[LAK ΔSCF on r2SCAN geometries] amorphous InGaO_x (In/Ga = 1/5), O atom (neighbours Ga at 1.84 Å (which has 5 O), Ga at 1.96 Å (5 O), Ga at 1.98 Å (5 O), Ga at 2.21 Å (5 O)), melt-quench model no. 8, without defects (remark: not checked against measurements; a learned potential made the glass): E_B(O 1s) − ⟨E_B(O 1s, defect-free film)⟩ = -0.07 eV
[r2SCAN+rVV10] Ca-Ti co-doped wurtzite AlN with 8.33% Ca and 8.33% Ti on the cation sites, (0001) film, +1% biaxial strain, Al40Ca4Ti4N48 SQS cell, homogeneous polarization switching via the h-BN-like structure (remark: not checked against measurements): polarisation switching barrier = 297.0 meV per formula unit, ΔE between final and initial polarization states, E_final − E_initial, with dopants kept on their original sites = 15.4 meV per formula unit, spontaneous polarisation along c, taken as half the switched charge = 121.8 μC/cm²
[DFT-HSE06] Ga vacancy with added 3 H near the interface of Al2O3 on As-terminated In0.5Ga0.5As(001), 5.4 Å deep in In0.5Ga0.5As, interface 1, top As-terminated In0.5Ga0.5As(001)/Al2O3 interface (remark: one site in one model; shallow levels aren't counted): q (E_VBM ≤ E_F ≤ E_CBM, In0.5Ga0.5As) = 0.00 e
[DFT-r2SCAN] ordered Mg0.125Zn0.875Se (F-43m), Sc-on-Mg substitution (ScMg), alloy with ordered site occupancies: N_unpaired (q = +1) = 0.0, N_unpaired (q = 0) = 1
[B2GP-PLYP-D3(BJ)//ωB97X-D3(BJ)] gaseous Pt(vtms)(CO)2, name: dicarbonyl(vinyltrimethylsilane)platinum (remark: not checked against measurements): vertical ionization potential = 8.98 eV, adiabatic ionisation potential (AIP) = 8.24 eV, vertical electron affinity = 0.31 eV, adiabatic electron affinity = 0.53 eV, vertical detachment energy of the anion = 0.66 eV
[r2SCAN molecular dynamics] clean GaSb(110), recoil ejection of Sb from the surface, PKA: outermost Sb with 3 Sb–Ga bonds to the surface, E_PKA = 7.927 eV, direction: outward normal, cell: 1.58 nm², temperature: 0 K, one trajectory: peak retarding force on the recoiling antimony atom = 3.14 eV/Å, upward displacement of the Sb atom at maximum force = 1.25 Å, outgoing angle θ_out measured from the normal as the Sb gets clear of the surface = 38 deg, E_∥ of Sb as it clears the surface = 0.39 eV, lattice kinetic energy as the departing Sb atom clears the slab = 0.62 eV, largest displacement of any substrate atom when the antimony atom breaks free of the surface = 1.40 Å
[r2SCAN on HSE06 geometries] rock-salt magnesia, defect pair of a Sc-on-Mg substitution and a Sc-on-Mg substitution (ScMg–ScMg), charge 0, spin 1, about D2h symmetry, nucleus: O with 6 Mg at 2.08 to 2.11 Å, 4.67 Å from the atom with the most spin, mean of 4 alike (remark: in a test radical the isotropic part was over 25% off the all-electron value): a_iso(¹⁷O) = -0.53 MHz, anisotropic ¹⁷O hyperfine coupling constant b (A∥ = a + 2b) = -0.12 MHz
[DFT-HSE06] cubic yttrium(III) oxide (Ia-3), Ca-on-Y substitution (CaY), charge 0, spin 1/2, on the Y site with 6 O at a mean 2.28 Å, about C1 symmetry, nucleus: Y with 6 O at 2.17 to 2.53 Å, 2.53 Å from the atom with the most spin (remark: a lower, rearranged state exists; the isotropic part lacks core polarization): isotropic part of the ⁸⁹Y hyperfine tensor = 8.42 MHz, anisotropic ⁸⁹Y hyperfine parameter b (A∥ = a + 2b) = -1.98 MHz
[DFT-r2SCAN] near-interface Si-O bond in amorphous SiO2/β-Ga2O3(-201), 1.7 Å into the amorphous SiO2 from interface 1, total charge 0, reaction: Si-O + HF → Si-F + H-O (remark: one path at one site in one model; the bonds that change differ from those named; an end point may not be fully relaxed; the top is that of the reactants' approach, before the bond breaks; the reactants have a lower arrangement; not checked against measurements): forward energy barrier = 0.82 eV
[rev-vdW-DF2 on r2SCAN+rVV10 geometries] a-La2O3, reaction La-O + HCl → La-Cl + H-O of one molecule with one La-O bond, one representative bond of length 2.46 Å between the attacked La (bound to 7 O) and the departing O (bound to 4 La, at 104°, 106° and 135° to the bond) (remark: the same calculation in r2SCAN+rVV10 missed its lab check on reaction energies; a learned potential made the glass; other bonds change too; the search is unsure in glasses with a metal; the molecule falls apart with no barrier; the attacked bond doesn't fully break; includes a lasting rearrangement of the glass): energy of the product minus that of the free molecule plus the empty glass = -1.18 eV
[DFT-r2SCAN] O vacancy near the interface of HfO2 on SiO2 on Si(001), d = 2.8 Å on the amorphous HfO2 side of interface 3 (second SiO2/HfO2 interface), coordinated by 4 Hf (remark: one site in one model; the defect moves or rebonds away from this site; a lower structure may be missing; the same calculation in HSE06 missed its lab check): +2/0 CTL with respect to the VBM of Si = 0.47 eV
[BEEF-vdW on rev-vdW-DF2 geometries] Si(110) with a full monolayer of atomic H in atop positions, ordered monolayer of the alkyne C14H26 (Si-H* + R-C≡CH → Si-CH=CHR*, R = dodecyl) (remark: this kind of calculation missed its lab check): coverage Γ with the lowest energy per adsorbed molecule (3.19 or 4.79) = 3.19 molecules/nm²
[r2SCAN+rVV10] clean Al(111) surface, band of the skeletal bend at N bonded to Al, two C and Hf (mixed with the rock of CH3 bonded to N; the higher in wavenumber of 2 such; one mode per cell) at the reacting site after the step Hf(NMe2)4 → Hf(NMe2)3* + NMe2*, cell area 1.1 nm² (remark: such values missed their lab check in r2SCAN+rVV10; the product may have lower forms): harmonic normal-mode frequency = 482 cm^-1, harmonic frequency ω of the deuterated analog (D for H) = 421 cm^-1
[r2SCAN+rVV10] Ru(0001), with a full layer of H in fcc hollows, S atom (in a molecule with no bond to the surface; bonded to H and C) of intact adsorbed HexSH, coverage 0.99 per nm²: S-H bond distance = 1.35 Å, S-C bond distance = 1.82 Å, vertical offset Δz from the highest non-H atom of the pre-adsorption surface = 3.7 Å
[r2SCAN on r2SCAN+rVV10 geometries] clean (010) face of orthorhombic NiSi (Pnma, shortest axis b), intact adsorbed HfI4, adsorption density 0.89 nm⁻² (remark: the thin slab distorts; the surface is metastable, as it has a lower form; partly dissociated, with a bond stretched by over 18%; at best metastable, as a reacted form is lower): adsorbate-modified work function = 4.78 eV
[DFT-r2SCAN] disilicon dinitride oxide (Cmc2_1), defect pair of antisite N on the O sublattice and antisite O on the N sublattice (NO–ON), lowest-energy structure taken separately for each charge (remark: the supercell may bias an open shell's anisotropy; not checked against measurements): algebraically smallest eigenvalue of P_ij, the elastic dipole tensor, in the +1 charge state with E_F at the valence-band edge (positive if the crystal expands) = -4.1 eV, P_2 (principal elastic dipole components ordered P_1 ≤ P_2 ≤ P_3, positive = expansive), q = +1, E_F = E_VBM = -2.0 eV, largest elastic dipole eigenvalue at charge +1, Fermi energy at the valence-band maximum (positive if the lattice expands) = 1.7 eV
[RPBE//r2SCAN+rVV10] LaF3(0001), reaction La* + 3 F* + 2 H2O(g) → La vacancy + LaF(OH)2(g) + 2 HF(g) at a top La atom (originally bonded to 9 F), 1.33 nm² surface cell (remark: r2SCAN+rVV10 missed its lab check on which materials etch): energy of the overall reaction per atom removed = 4.51 eV
[r2SCAN+rVV10] TiN(111) with a full NH adlayer extending the nitrogen sublattice, O atom (bonded to Ti of the surface; accepting an H bond from N) of reacted O3 (split into HO2 (with H from the slab, on Ti) and O (on Ti)), adsorption density 1.08 nm⁻² (remark: an idealized termination; other products may be lower): bond length between adsorbate O and surface Ti = 1.66 Å, accepted H-bond length (H···acceptor, N donor) = 1.85 Å, vertical offset Δz from the highest non-H atom of the pre-adsorption surface = 2.3 Å
[DFT-r2SCAN] antiferrodistortive strontium titanium oxide, Tc-on-Ti substitution (TcTi), N↑ − N↓ equivalent to 2 μB at q = +1 and 3 μB at q = 0 (remark: depends on the cell's size; may include a distortion of the host itself; such values missed their lab check): E_rel (q = +1, from the q = 0 geometry) = 0.78 eV, S_HR in charge state +1, from the geometry of charge state 0 = 13, energy of the effective phonon mode at charge +1, 1D configuration coordinate for the +1/0 transition = 48 meV, E_rel (q = 0, from the q = +1 geometry) = 0.79 eV, S_HR in charge state 0, from the geometry of charge state +1 = 13, energy of the effective phonon mode at charge 0, 1D configuration coordinate for the +1/0 transition = 50 meV
[DD-RSH-CAM] Ga3AlP4 (P-43m), W on Al's site, an ordered alloy: W–P nearest-neighbour bond length for charge 0 = 2.35 Å, Δr(W) from the lattice site, q = 0 = 0.01 Å, W–P nearest-neighbour bond length for charge -1 = 2.34 Å, Δr(W) from the lattice site, q = -1 = 0.01 Å
[PBE0-D3(BJ)//ωB97X-D3(BJ)] the gas-phase dissociation Zr(GeH3)(NMe2)3 → Zr(NMe2)3 + GeH3 (remark: not checked against measurements): bond strength (BDE, 0 K) = 2.88 eV
[HSE06 on r2SCAN+rVV10 geometries] SnSSe/ZrS2 heterobilayer (top/bottom) in AbC/BaC stacking, upper layer Se-Sn-S bottom to top, stacking order: bottom → top, anions: uppercase, in-plane lattices: strained to match (remark: not checked against measurements): energy of the valence band top at the Gamma point measured from the vacuum level above = -6.817 eV, VBM weight on layer 1 from the bottom = 0.00 %, VBM weight on layer 2 from the bottom = 100 %, CBM at M vs. vacuum (top surface) = -5.421 eV, layer 1 contribution to the CBM (layers counted from the bottom) = 85 %, layer 2 contribution to the CBM (layers counted from the bottom) = 15 %
[DFT-r2SCAN] indium gallium zinc oxide (P2/m), defect pair of an Al-on-Ga substitution and a native O interstitial (Al_Ga–O_i), ordered-cation model, N↑ − N↓ equivalent to 1 μB at q = -1 and 0 μB at q = -2, q = -2 not in its lowest-energy configuration but a metastable one (remark: one charge is never the lowest (negative U); the pair isn't bound at some charges): generalized coordinate change ΔQ, charge states -1/-2 = 5.84 amu^½ Å, largest shift in atomic position between the relaxed -1 and -2 charge states = 0.66 Å
[rev-vdW-DF2] Si/Ti-terminated C54-TiSi2(131) slab with H in a subsurface interstitial position, a < b < c, areal density 1.4 H nm⁻², lowest-energy site no deeper than 2.15 Å: maximum host-atom displacement = 0.53 Å, lattice distortion energy of the host = 0.38 eV
[HSE06 on r2SCAN geometries] amorphous multicomponent oxide with In, Ga and Zn cations in a mole ratio of 3:2:1, In atom (bonded to 5 O; to 6 O without the defect; 2.61 Å from the defect) at an O vacancy holding one H (charge -1; as H on metal; the missing O was bonded to 2 In, 1 Ga and 1 Zn; nearest metals Zn at 1.8 Å, Ga at 2.0 Å, In at 2.2 Å, In at 2.6 Å and In at 3.3 Å) (remark: such values missed their lab check, which had only other elements; a learned potential made the glass; it may ionize in a larger cell; metals trap two of the electrons, and in HSE06 such forms are almost never as stable as charge +1; includes a lasting rearrangement of the glass): C_Q(¹¹⁵In) = 265 MHz
[r2SCAN+rVV10] fluorinated rutile SnO2(110) surface with F coverage of 9.3 nm⁻², ligand transfer F* + Hhfac → hfac* + HF, which hands hfac to a top Sn atom (originally bonded to 5 O and 1 F), 1.29 nm² surface cell (remark: this method missed its lab check on barriers; a lower path may exist; its electronic state is in doubt; sensitive to the slab's thickness): overall activation energy with desorption included, taken as the largest climb from any state to a later one = 1.14 eV
[rev-vdW-DF2] (101) surface of α-cristobalite SiO2 with 4.9 Q³ silanols/nm², band of the O-H stretch of hydrogen-bonded OH bonded to Hf and Si (one mode per cell) at the reacting site before the step O-HfCl3* + MeNH2 → O-HfCl2(NHMe)* + HCl (earlier: HfCl4 binds at O-H and loses Cl as HCl), cell area 1.6 nm² (remark: such values missed their lab check in r2SCAN+rVV10): harmonic normal-mode frequency = 3392 cm^-1
[r2SCAN molecular dynamics] aminated monoclinic HfO2(001), with 3.8 bridging NH2 and 3.8 bridging OH per nm², then modified (NH2 replaced by Br: 2.8 per nm²), recoil ejection of Br from the surface, 5.984 eV Br recoil perpendicular to and away from the surface, site 0.15 Å below the outermost atom, 2 Br–Hf surface bonds, cell area 1.06 nm², 0 K, one run: bromine height increase Δh at 14.8 fs = 0.55 Å, bromine height increase Δh at 28.3 fs = 1.02 Å, bromine height increase Δh at 43.3 fs = 1.51 Å, bromine height increase Δh at 61.3 fs = 2.04 Å, bromine height increase Δh at 79.3 fs = 2.53 Å, bromine height increase Δh at 98.8 fs = 3.03 Å
[DFT-r2SCAN] sphalerite zinc(II) selenide, Au-on-Zn substitution (AuZn), q = -1: mean Bader charge per atom for 4 Se atoms lying 2.6 Å from the defect center = -0.69 e, mean Bader charge per atom for 11 Zn atoms lying 4.0 Å from the defect center = 0.80 e
[DFT-HSE06] ordered Ga0.875Al0.125As (F-43m), Ti at an interstitial site (Ti_i), alloy with ordered site occupancies (remark: a lower state may be missing; a further charge may be stable; this method missed its lab check): highest stable charge state = 2 e, minimum stable charge q_min = 0.00 e
[r2SCAN+rVV10] MoO2Cl2 on 1 ML H-capped 4H-SiC(000-1) (one H atop each top C), molecularly adsorbed at 1.02 per nm² (remark: not checked against measurements; the gap nearly closes, so it's sensitive to the cell and method): adsorption energy E_ads (negative = exothermic) = -0.37 eV
[RPBE//rev-vdW-DF2] reaction Hf(CH3O)(MeCp)2(CH3)* → Hf(cyclo[C(CH2)CHCHCHCH])(CH3O)(MeCp)(CH3)* + H* on Si-terminated HfSi(210) (axes b < c < a): transition-state level on the energy profile, with the gas-phase reactant as zero = 1.59 eV